First-principles data

VMnGa$_{5}$ [No. 65], (210) face | DFT (r2SCAN) (remark: perhaps lowered by a distortion) | specific surface energy: 1.2 J m⁻²
GdZnGa [No. 194], (10-13) face | DFT (r2SCAN) | specific surface energy: 1.2 J m⁻²
kesterite Cu$_{2}$BeSnSe$_{4}$, (112) face | DFT (r2SCAN) (remark: may be polar) | specific surface energy: 0.5 J m⁻²
Sr$_{2}$Zn$_{3}$Sn$_{6}$ [No. 63], (021) face | DFT (r2SCAN) | specific surface energy: 0.7 J m⁻²
Cs$_{2}$S$_{2}$ [No. 71], (011) face | DFT (r2SCAN) | specific surface energy: 0.1 J m⁻²
YNi6Zn6 [Immm], (101) surface, no spin | DFT (r2SCAN) | specific surface energy: 1.6 J m⁻²
Ru$_{4}$Ir$_{5}$ [No. 139], (211) face | DFT (r2SCAN) | specific surface energy: 3.1 J m⁻²
famatinite Cu$_{3}$SbS$_{4}$ [No. 121], (110) face | DFT (r2SCAN) | specific surface energy: 0.3 J m⁻²
C40 TaSi$_{2}$, (10-13) face | DFT (r2SCAN) | specific surface energy: 2.3 J m⁻²
Y$_{3}$Zr$_{2}$N$_{4}$ [No. 164], (02-27) face | DFT (r2SCAN) | specific surface energy: 1.2 J m⁻²
BaBS3 [P21/c], (110) surface | DFT (r2SCAN) | specific surface energy: 0.3 J m⁻²
Cs$_{2}$Pb$_{2}$O$_{3}$ [No. 199], (310) face | r2SCAN+rVV10 | specific surface energy: 0.4 J m⁻²
C54 TiGe$_{2}$ [No. 70], (010) face | DFT (r2SCAN) | specific surface energy: 1.3 J m⁻²
Sr2NiRh2 [Cmce], (010) surface | DFT (r2SCAN) | specific surface energy: 0.7 J m⁻²
MgZn2-type ScTc$_{2}$, (11-20) face | DFT (r2SCAN) | specific surface energy: 2.4 J m⁻²
β-BiI, (20-1) face | r2SCAN+rVV10 | specific surface energy: 0.2 J m⁻²
CsCu$_{2}$P [No. 141], (101) face | r2SCAN+rVV10 | specific surface energy: 0.4 J m⁻²
MgPdTe [No. 216], (100) face | DFT (r2SCAN) | specific surface energy: 0.7 J m⁻²
ordered MgSn$_{0.5}$Ge$_{0.5}$N$_{2}$ [No. 7], (100) face | DFT (r2SCAN) | specific surface energy: 1.8 J m⁻²
Fe5Ga3Ge2 [Cmcm], (021) surface | DFT (r2SCAN) | specific surface energy: 1.4 J m⁻²
cubic Ca$_{3}$PCl$_{3}$, (310) face | DFT (r2SCAN) | specific surface energy: 0.6 J m⁻²
NbNi$_{4}$As$_{2}$ [No. 136], (210) face, treated as non-magnetic | DFT (r2SCAN) | specific surface energy: 1.6 J m⁻²
ScAl$_{2}$F$_{9}$ [No. 164], (11-20) face | DFT (r2SCAN) | specific surface energy: 0.9 J m⁻²
Ag2HgSiTeS3 [Cm], (110) surface | r2SCAN+rVV10 | specific surface energy: 0.4 J m⁻²